Computed values

Crystal	Symmetry	System	Method	Calculated band gap [eV]
MgZrPdZn(110) surface	F-43m	thickness t = 13.7 Å	WC	0.00
TaNbO<sub>5</sub>	Cm	-	HSE06 hybrid DFT	4.39
Sc4RhPd3	P4/mmm	(110) surface, 11.3 Å film	mBEEF	0.00
germanium carbide (GeC)	P2/m	atomically thin sheet, number of layers: 1	r²SCAN+D3(BJ)	0.00
Zr<sub>4</sub>Ag	I4/m	-	DFT-LDA	0.00
CoNiAs(110) surface	F-43m	thickness t = 9.5 Å	HSE03	0.00
CsZnBr3	C2/m	(001) surface, 17.4 Å film	GAM	3.79
LaIrGe<sub>2</sub>(001) surface	Cmcm	thickness t = 8.7 Å	HSE06 hybrid DFT	0.00
orthorhombic Zn3SSeTe	No. 44	-	GGA-PBEsol	1.05
Cs<sub>4</sub>CrTe<sub>4</sub>	I-42m	-	HSE06 hybrid DFT	1.13
Pb<sub>4</sub>CdS<sub>3</sub>Se<sub>2</sub>	I4mm	-	TASK	1.13
Hf2VSe6	R-3	-	PBEsol+DMFT	0.00